First-principles data

## MgNiO2 (magnesium nickel oxide) (C2/m)
r2SCAN+U results
shear modulus: 122 GPa
Young's modulus: 301 GPa